{"formula": "α-ZrNI", "sg": "Pmmn", "xc": "r²SCAN", "holes' distance to the next band at their edge [eV]": 0.24, "electrons' least distance to the next band, among the states near their edge [eV]": 1.68, "holes' least distance to the next band, among the states near their edge [eV]": 0.16, "mean electron mass within the layers in r2SCAN [mₑ]": 0.32}